Cs4HBr3 (space group Cmmm, No. 65) was studied in r²SCAN, where its unit-cell parameter a equals 10.14 Å, its unit-cell edge length b equals 14.31 Å and its unit cell dimension c equals 5.059 Å.
Mo substituting for Ti (Mo_Ti) in TiTa2NiSi4 (space group Pmm2, No. 25) (site fraction 1/4) was studied in GGA-PBEsol, where its unit-cell parameter a equals 3.344 Å, its unit-cell edge length b equals 7.455 Å, its unit cell dimension c equals 4.580 Å, its doped-site bond distance d_avg, averaged over the 10 nearest neighbours equals 2.687 Å and its change in cell volume per atom equals 0.065 %.
Co substituting for Cu in AuCu (space group P-3m1) (1 in 18) was studied in r²SCAN, where its unit-cell parameter a equals 2.785 Å, its unit cell dimension c equals 8.892 Å, its doped-site bond distance d_avg, averaged over the 12 nearest neighbours equals 2.687 Å and its change in cell volume per atom equals 0.122 %.
Co3Cu (space group P4/mmm) was studied in GGA-PBEsol, where its unit-cell parameter a equals 2.466 Å, its unit cell dimension c equals 7.018 Å, its mass density equals 9.356 g cm⁻³, its average nearest-neighbour interatomic distance equals 2.440 Å and its shortest nearest-neighbor distance equals 2.432 Å.